4H-ZnSe (10$\bar{1}$0) surface (No. 186), film thickness 10.3 Å / DFT-PBEsol / ionization energy 5.56 eV; vs lab value: ZnSe (F-43m): ionisation energy = 6.7 eV (sum of band gap and electron affinity)
monoclinic YNbO$_{4}$ (010) surface, film thickness 16.4 Å / DFT-PBEsol / ionization energy 7.12 eV
trigonal ordered In$_{0.5}$Ga$_{0.5}$Se (No. 156), atomically thin sheet, 2 ML / r2SCAN+D4 (remark: doubtful) / ionization energy 6.04 eV
YSc2InN4 (I4/mmm), (100) surface, 11.6 Å film / RPBE / ionization energy 3.35 eV